First-principles data

AlB2-type chromium diboride, Sn<sub>Cr</sub> center, 25% Sn substitution by LDA (remark: doubtful: the cells may be in different spin or electronic states, so their differences needn't come from the stated change) → near-Fermi-level density of states (DOS, window half-width ≈ 0.4 eV) 0.601 states/eV per atom, spin polarization near the Fermi level 13.25 %, net spin magnetisation per cell 2.479 μ_B, maximum spin magnetic moment on a single atom 1.246 μ_B
Nb<sub>4</sub>Cu<sub>3</sub> in No. 65, Hf<sub>Nb</sub> center (15-fold site), 1 out of 16 by r²SCAN → near-Fermi-level density of states (DOS, window half-width ≈ 0.4 eV) 0.849 states/eV per atom
2H-TaS2 in P63/mmc, P substituting for S, 1 in 16 by HSE03 (remark: doubtful: the cells may differ in a second way, such as a distortion that only some of them made, so their differences needn't come from the stated change) → near-Fermi-level density of states (DOS, window half-width ≈ 0.4 eV) 0.523 states/eV per atom
D022 titanium trialuminide, Sn<sub>Ti</sub> center, 1 out of 9 by r²SCAN → near-Fermi-level density of states (DOS, window half-width ≈ 0.4 eV) 0.396 states/eV per atom
Sc<sub>8</sub>C<sub>3</sub>Se<sub>3</sub>O in No. 166, N<sub>i</sub>[0] center, periodic cell with 30 atoms by LDA → near-Fermi-level density of states (DOS, window half-width ≈ 0.4 eV) 0.308 states/eV per atom
lead palladium oxide (PbPdO<sub>2</sub>) in No. 74, Va<sub>Pd</sub>[0] center, periodic cell with 32 atoms by HSE → near-Fermi-level density of states (DOS, window half-width ≈ 0.4 eV) 0.217 states/eV per atom
Ta<sub>2</sub>WN<sub>3</sub> in No. 143, Va<sub>Ta</sub>[0] center (6-fold site), periodic cell with 36 atoms by r²SCAN → near-Fermi-level density of states (DOS, window half-width ≈ 0.4 eV) 0.199 states/eV per atom
WRh<sub>3</sub> in No. 194, Y<sub>Rh</sub> center, 1 out of 18 by HSE → near-Fermi-level density of states (DOS, window half-width ≈ 0.4 eV) 0.502 states/eV per atom